DFT results

With vdW-DF3-opt1, we obtain for cubic Laves phase LaAl2 in Fd-3m a mean density of states in a window of roughly ±0.4 eV centred on EF of 0.614 states/eV per atom.
Calculations on Al substituting for Sb in Sc10Sn3Sb3 in P31m (1 in 9) with HISS yield a mean density of states in a window of roughly ±0.4 eV centred on EF of 0.476 states/eV per atom.
With optPBE-vdW, we obtain for titanium copper hydride (Ti2CuH2) in I4/mmm a mean density of states in a window of roughly ±0.4 eV centred on EF of 0.766 states/eV per atom.
With PET-OMat-S (machine-learned potential), we obtain for an Au substitutional on Ge (Au_Ge) in orthorhombic copper germanium selenide (1 in 5) a substitution energy of 0.92 eV.
With MACE-MPA-0+D3(BJ) (machine-learned potential), we obtain for the (0 0 1) facet of indium hafnium oxide (In2HfO5) in Cmcm (16.1 Å film) a surface formation energy of 1.26 J/m^2.
Calculations on a Ni substitutional on Nb (Ni_Nb) in potassium niobate in P4mm (25% Ni) with r2SCAN yield a total magnetic moment per cell of 1 μ_B and a maximum site-projected spin moment of 0.109 μ_B.
With r2SCAN, we obtain for intermetallic Hf2CrRh(1 1 0) in P4/mmm (6.8 Å film) a theoretical bandgap energy of 0.00 eV.
Calculations on a Ni substitutional on Fe (Ni_Fe) (site 2 of 3) in intermetallic Fe3Co in C2/m (1 in 24) with SevenNet-l3i5 (machine-learned potential) (remark: doubtful: it relaxed to a cell whose proportions differ from the given one's by over 8%) yield a substitution energy of 0.11 eV.
Calculations on Cd2STe(1 0 0) in Pmn2_1 (10.9 Å film) with BLYP+D3 yield an E_vac − E_CBM of 3.71 eV.
With PBEsol, we obtain for intermetallic V8W(1 0 1) in I4/mmm (8.5 Å film) a mean density of states in a window of roughly ±0.2 eV centred on EF of 1.403 states/eV per atom.
With r2SCAN, we obtain for intermetallic IrRhCoNi(11-20) in R3m (6.6 Å film) (remark: doubtful) a surface formation energy of 2.47 J/m^2.
Calculations on a Mo substitutional on vanadium (Mo_V) in VW2GeSi5 in I4mm (1 in 4) with r2SCAN+SOC (remark: doubtful: it includes the strain energy of another functional's geometry) yield a substitution energy of -0.07 eV.
With HSE06, we obtain for La3Ni2N3P2 in I4/mmm a theoretical bandgap energy of 0.00 eV.
Calculations on a Fe substitutional on Mn (Fe_Mn) in copper manganese telluride (Cu4MnTe4) in I-42m (1 in 4) with r2SCAN yield a unit-cell edge length a of 5.924 Å, a unit-cell edge length c of 11.97 Å, an average distance from the impurity site to the 10 nearest atoms of 2.800 Å and a change in average atomic volume of -0.237 %.
With LDA, we obtain for intermetallic Au4In5Sn3 in I-42m a mean density of states in a window of roughly ±0.4 eV centred on EF of 0.339 states/eV per atom.
Calculations on a neutral Zn vacancy (next to 8 La, 2 Pt and 4 Zn) in La6PtZn5 in C2/m (36-atom cell, from the pure elements) with PBEsol yield a defect formation energy of 0.93 eV.